r²SCAN shifted to the HSE06 gap predicts that post-perovskite CaRuO3 has a refractive index n along [100] at λ = 589 nm of 2.62, an index of refraction along b at a wavelength of 589 nm of 2.43 and a refractive index along the c axis at 589 nm of 3.29.
r²SCAN+rVV10 shifted to the HSE06 gap predicts that Sr(OH)Cl·4H2O [P-1] has an index of refraction at 24° to the b-axis for a wavelength of 589 nm of 1.56, a RI (λ = 589 nm, ⊥ ab plane) of 1.57 and a principal refractive index at 589 nm (23° from a) of 1.58.
r²SCAN+U shifted to the HSE06 gap gives Fe3OF5 [C2/m] an index of refraction along b at a wavelength of 589 nm of 1.69, a principal refractive index at 589 nm (25° from a) of 1.86 and a refractive index (589 nm, 44° from c) of 1.87.
r²SCAN shifted to the HSE06 gap predicts that FeP4 [P2_1/c] has a principal refractive index at 589 nm (27° from a) of 4.13, a refractive index (589 nm, 36° from c) of 4.38 and an index of refraction along b at a wavelength of 589 nm of 4.54.